Computed values

AlB2-type ThNi2 / PET-OMat-S (machine-learned potential) / lowest optical phonon at the zone centre (negative if imaginary): 87.51 cm⁻¹
La2YAl3O9 (P-3m1) / revPBE (remark: doubtful: it includes the strain energy of another functional's geometry) / energy of formation: -3.1 eV per atom
SnMgO2, sheet, -1% biaxial strain in its plane / GGA-PBEsol / ionization potential: 5.2 eV
RhNiAl2 (P4/mmm), -1.2% uniaxial strain along [001] / GGA-PBEsol / theoretical band gap: 0.0 eV
InS (Pnnm) / TPSS (remark: doubtful: it relaxed to a cell whose proportions differ from the given one's by over 8%) / energy of formation: -0.5 eV per atom [lab value: formation enthalpy = -133.9 kJ/mol (298 K)]
MoWCrN3 (P3m1) / MACE-MPA-0 (machine-learned potential) / bulk modulus: 381 GPa
rhombohedral GeTe, +2.4% uniaxial strain along [0001], other dimensions held / PET-MAD-S 1.6 (machine-learned potential) (remark: without LO-TO splitting) / top optical phonon: 153 cm⁻¹ [lab value: unstrained GeTe (rhombohedral, R3m): highest zone-centre phonon = 123 cm⁻¹ (A1 mode, Raman)]
SbTe2, sheet / GGA-PBE / density of states within about 0.2 eV of the Fermi level: 0.750 states/eV per atom
Hg2PBr (P3m1), on the lattice of Hg2AsBr / GGA-PBEsol / density of states within about 0.2 eV of the Fermi level: 0.301 states/eV per atom / mean Fermi velocity: 5.794 10⁵ m/s
IrCu5 (R-3m), at 1.5 GPa / GGA-PBEsol / density of states within about 0.2 eV of the Fermi level: 0.624 states/eV per atom
SrAl2ZrO6 (Imm2), +1.6% biaxial strain in the (001) plane / rigid-ion Morse (force field) / volume: 11 Å³ per atom
HfZr2TiO8 (C222), +1.5% shear strain between [010] and [100] / GGA-PBEsol (remark: without LO-TO splitting) / top optical phonon: 812 cm⁻¹